Simulation summary

Hg2Cl3I [Pmm2]; PET-OMAD-S+D3(BJ) (machine-learned potential); volume: 27.4 Å³ per atom
InGa2Al3As4Bi2 [Cm]; DFT (r2SCAN); formation energy: -0.28 eV per atom
In2Al2N3As [Cmm2], under 4.5 GPa pressure; HSE12; calculated smallest direct gap: 0.261 eV
Ba4PbTe5 (barium lead telluride) [I4/mmm]; PET-OMat-S (machine-learned potential) (remark: without LO-TO splitting); highest zone-center phonon frequency: 124 cm⁻¹
CdIn4P4Se [R3m]; RS-DDH+SOC; calculated band gap: 1.04 eV
Cu3AgCl4 [I-42m], -1.6% biaxial strain in the (001) plane; hybrid DFT (HSE06); strain normal to the (001) plane: 2.545 %
HfV2MoO6 (hafnium vanadium molybdenum oxide) [R3]; PET-OMat-S (machine-learned potential) (remark: without LO-TO splitting); highest zone-center phonon frequency: 676 cm⁻¹
TiHfCr4 [F-43m]; DFT (LDA); formation energy: -0.11 eV per atom
intermetallic Ta6CuSn [Pm-3]; DFT-PBEsol; lowest optical phonon at the zone centre (negative if imaginary): 47.28 cm⁻¹
Al2B2PAs3 [Cm]; MACE-MPA-0 (machine-learned potential); volume: 17.9 Å³ per atom
intermetallic HfTiRu2 [Fm-3m], (001) in-plane biaxial strain of -1.2%; DFT (r2SCAN); density: 11.55 g/cm³; mean distance to the nearest neighbour: 2.715 Å; shortest distance from Hf to its first shell of neighbours: 2.715 Å; longest distance from Hf to its first shell of neighbours: 2.715 Å; strain normal to the (001) plane: 0.678 %
KIrSe2 [R3m]; SevenNet-l3i5 (machine-learned potential); formation energy: -0.59 eV per atom